Simulation summary

CoSi2 (space group Fm-3m), fluorite-type structure, in tension along [210], other stresses relaxed; r2SCAN meta-GGA; [001] lateral strain at a longitudinal tensile strain of 1%: -0.5 %; [001] lateral strain at a longitudinal tensile strain of 2.5%: -1.1 %; [001] lateral strain at a longitudinal tensile strain of 5%: -2.1 %; [001] lateral strain at a longitudinal tensile strain of 7.5%: -3.0 %; [001] lateral strain at a longitudinal tensile strain of 10%: -3.8 %
C (space group No. 227), relaxed [111] tensile loading at a fixed hydrostatic pressure of 8 GPa, with the pressurized crystal as the stress and strain reference; r2SCAN meta-GGA; strain perpendicular to both the pulling direction and [11̄0] at 13.2% axial extension: -0.5 %; strain perpendicular to both the pulling direction and [11̄0] at 13.8% axial extension: -0.6 %; strain perpendicular to both the pulling direction and [11̄0] at 14.4% axial extension: -0.6 %; strain perpendicular to both the pulling direction and [11̄0] at 15% axial extension: -0.7 %
RuAl (space group Pm-3m), in tension along [110], other stresses relaxed; r2SCAN meta-GGA (remark: run without spin, though a magnetic state lies lower at the highest stress); strain perpendicular to both the pulling direction and [001] at 15% axial extension: -2.2 %
Si (space group Fd-3m), ordered alloy with B on 1 of 16 Si sites, neutral Si15B cell of symmetry F-43m, in tension along [111], other stresses relaxed; r2SCAN meta-GGA; [11̄0] lateral strain at a longitudinal tensile strain of 1%: -0.2 %; [11̄0] lateral strain at a longitudinal tensile strain of 2.5%: -0.5 %; [11̄0] lateral strain at a longitudinal tensile strain of 5%: -1.0 %; [11̄0] lateral strain at a longitudinal tensile strain of 7.5%: -1.4 %; [11̄0] lateral strain at a longitudinal tensile strain of 10%: -1.7 %; [11̄0] lateral strain at a longitudinal tensile strain of 12.5%: -1.8 %
Fe (space group Im-3m), in tension along [100], other stresses relaxed; DFT (PBEsol); strain perpendicular to both the pulling direction and [010] at 1% axial extension: -0.4 %; strain perpendicular to both the pulling direction and [010] at 2.5% axial extension: -0.9 %; strain perpendicular to both the pulling direction and [010] at 5% axial extension: -1.7 %; strain perpendicular to both the pulling direction and [010] at 7.5% axial extension: -2.5 %; strain perpendicular to both the pulling direction and [010] at 10% axial extension: -3.3 %; strain perpendicular to both the pulling direction and [010] at 12.5% axial extension: -4.1 %
Al (space group No. 225), under [110] uniaxial compressive stress; r2SCAN meta-GGA (remark: past the first instability in r2SCAN); lateral strain normal to both the load axis and [001] at 14% axial compression: 3.8 %; lateral strain normal to both the load axis and [001] at 16% axial compression: 4.4 %; lateral strain normal to both the load axis and [001] at 18% axial compression: 4.8 %; lateral strain normal to both the load axis and [001] at 20% axial compression: 5.5 %; lateral strain normal to both the load axis and [001] at 22% axial compression: 6.7 %; lateral strain normal to both the load axis and [001] at 24% axial compression: 8.7 %
W (space group No. 229), under [111] uniaxial compressive stress; r2SCAN meta-GGA; lateral strain normal to both the load axis and [11̄0] at 12% axial compression: 3.5 %; lateral strain normal to both the load axis and [11̄0] at 14% axial compression: 4.1 %; lateral strain normal to both the load axis and [11̄0] at 16% axial compression: 4.8 %
InP (space group No. 216), under [111] uniaxial compressive stress; r2SCAN meta-GGA; transverse strain along [11̄0] at 0.8% compressive strain: 0.2 %; transverse strain along [11̄0] at 2% compressive strain: 0.5 %; transverse strain along [11̄0] at 4% compressive strain: 1.0 %; transverse strain along [11̄0] at 6% compressive strain: 1.5 %; transverse strain along [11̄0] at 8% compressive strain: 2.0 %; transverse strain along [11̄0] at 10% compressive strain: 2.6 %